DFT results

Crystal, Space group, System, Theory, Remark, E_vac − EF [eV]
SnBiSbTe4, -, "Ge substituting for Bi in a sheet, 1 in 4", DFT-PBEsol, -, 5.07
Heusler AlNi₂Sc (110) surface, -, 6.3 Å thick, DFT-PBEsol, -, 4.08
Y₂SiSe (101̄0) surface, "R3̄m, #166", 3.5 Å thick, DFT-r2SCAN, -, 4.04
FeVTa₂ (110) surface, "P4/mmm, #123", 8.7 Å thick, DFT-r2SCAN, doubtful, 4.60